Simulation summary

Q: What does DFT-PBEsol give for trigonal MgZn₃S₂Se₂ (space group P3m1, no. 156) (remark: doubtful)?
A: The lattice thermal conductivity at 300 K, averaged over x, y and z is 11.48 W m⁻¹ K⁻¹, the c-axis lattice thermal conductivity at 300 K is 8.210 W m⁻¹ K⁻¹ and the average κL at 300 K (isotopically pure) is 11.94 W m⁻¹ K⁻¹.

Measurements on AlN (P63mc) find a thermal conductivity of 170 W/(m K) (manufacturer's data).
Q: What does PET-OMAD-S+D3(BJ) (machine-learned potential) give for B1 AlN?
A: The lattice thermal conductivity at 300 K, averaged over x, y and z is 77.64 W m⁻¹ K⁻¹ and the average κL at 300 K (isotopically pure) is 77.72 W m⁻¹ K⁻¹.

Q: What does PET-MAD-S 1.6 (machine-learned potential) give for monoclinic GaNbO₄ (space group C2/m, no. 12)?
A: The lattice thermal conductivity at 300 K, averaged over x, y and z is 7.781 W m⁻¹ K⁻¹ and the average κL at 300 K (isotopically pure) is 7.793 W m⁻¹ K⁻¹.

Q: What does DFT-r2SCAN give for orthorhombic MgCd₂Hg₂Te₅ (space group Imm2, no. 44) (remark: doubtful)?
A: The lattice thermal conductivity at 300 K, averaged over x, y and z is 1.094 W m⁻¹ K⁻¹.

Q: What does DFT-r2SCAN give for Li2CdZnP2 (space group R3m)?
A: The lattice thermal conductivity at 300 K, averaged over x, y and z is 4.202 W m⁻¹ K⁻¹, the lattice thermal conductivity κ⊥ (normal to c) at 300 K is 4.249 W m⁻¹ K⁻¹, the c-axis lattice thermal conductivity at 300 K is 4.110 W m⁻¹ K⁻¹ and the average κL at 300 K (isotopically pure) is 4.316 W m⁻¹ K⁻¹.

When CdSe (P63mc) is measured, the thermal conductivity is 0.063 W/(cm K) (300 K), the thermal conductivity is 6.2 W/(m K) (hexagonal, point group 6mm, single crystal, in the basal plane, 293 K) and the thermal conductivity is 6.9 W/(m K) (hexagonal, single crystal, along c).
Task: estimate the PET-MAD-S 1.6 (machine-learned potential) result for wurtzite CdSe.
Answer: lattice thermal conductivity at 300 K, averaged over x, y and z 7.433 W m⁻¹ K⁻¹, lattice thermal conductivity κ⊥ (normal to c) at 300 K 7.259 W m⁻¹ K⁻¹, c-axis lattice thermal conductivity at 300 K 7.782 W m⁻¹ K⁻¹ and average κL at 300 K (isotopically pure) 7.610 W m⁻¹ K⁻¹

Task: estimate the PET-MAD-S 1.6 (machine-learned potential) result for tetragonal AlB₄N₅ (space group I4̄, no. 82) (+3% biaxial strain in the (001) plane).
Answer: lattice thermal conductivity at 300 K, averaged over x, y and z 130.5 W m⁻¹ K⁻¹, lattice thermal conductivity κ⊥ (normal to c) at 300 K 130.1 W m⁻¹ K⁻¹, c-axis lattice thermal conductivity at 300 K 131.5 W m⁻¹ K⁻¹ and average κL at 300 K (isotopically pure) 139.9 W m⁻¹ K⁻¹

Task: estimate the DFT-r2SCAN result for rhombohedral In₅P₃AsSb (space group R3m, no. 160) (remark: doubtful).
Answer: lattice thermal conductivity at 300 K, averaged over x, y and z 12.35 W m⁻¹ K⁻¹, c-axis lattice thermal conductivity at 300 K 7.918 W m⁻¹ K⁻¹ and average κL at 300 K (isotopically pure) 12.38 W m⁻¹ K⁻¹